Simulation summary

[DFT-r2SCAN] cubic tungstia, Cu_W, 12.5% Cu-doped: total spin magnetic moment of the cell = 5 μB, highest spin magnetic moment among all atomic sites = 1.152 μB
[PBEsol+D3(BJ)] Mg2SnGeN4 (space group Pc), Cu_Mg (site 1 of 2), 12.5% Cu-doped: total spin magnetic moment of the cell = 1 μB, highest spin magnetic moment among all atomic sites = 0.445 μB
[DFT-r2SCAN] SrMoN3 (space group P1), Nb substituting for Mo (site 1 of 2), 1 in 6: total spin magnetic moment of the cell = 1 μB, highest spin magnetic moment among all atomic sites = 0.212 μB
[DFT-r2SCAN] CrAsSe (space group Pca2_1), neutral v_Se, supercell size: 24 atoms: total spin magnetic moment of the cell = 24 μB, highest spin magnetic moment among all atomic sites = 3.288 μB
[DD-PBE0] InCuHfSe3 (space group Cmcm), neutral Cu-on-Hf antisite, 36-atom cell (remark: doubtful): total spin magnetic moment of the cell = 0.500 μB, highest spin magnetic moment among all atomic sites = 0.076 μB
[DFT (LDA)] lithium hydroselenide (space group Cc), As_Se, 1/24 substitution: total spin magnetic moment of the cell = 1 μB, highest spin magnetic moment among all atomic sites = 0.292 μB
[rVV10] Ga8TeSe5S2 (space group P1), neutral v_Ga (site 3 of 8), supercell size: 32 atoms (remark: doubtful): total spin magnetic moment of the cell = 0.306 μB, highest spin magnetic moment among all atomic sites = 0.040 μB
[DFT-PBEsol] stannite Cu2ZnSiTe4, Ta_Cu, 1/10 substitution (remark: doubtful: the moment doesn't fit the electron count, so bands are partly filled on this k-mesh): total spin magnetic moment of the cell = 1.188 μB, highest spin magnetic moment among all atomic sites = 0.479 μB
[DFT (LDA)] 4H-stannic sulfide (space group P6_3mc), Zn_Sn, 1/8 substitution: total spin magnetic moment of the cell = 0.001 μB, highest spin magnetic moment among all atomic sites = 0.000 μB
[DFT-r2SCAN] zinc monoxide (space group F-43m), P_O, 1/16 substitution: total spin magnetic moment of the cell = 1 μB, highest spin magnetic moment among all atomic sites = 0.277 μB
[DFT (LDA)] cubic gallium monoarsenide, W_Ga, 1/16 substitution: total spin magnetic moment of the cell = 1.074 μB, highest spin magnetic moment among all atomic sites = 0.682 μB
[DFT (LDA)] Mg3CdZn3O7 (space group R3m), neutral v_Zn (site 3 of 3), supercell size: 42 atoms (remark: doubtful: the moment doesn't fit the electron count, so bands are partly filled on this k-mesh): total spin magnetic moment of the cell = 1.752 μB, highest spin magnetic moment among all atomic sites = 0.388 μB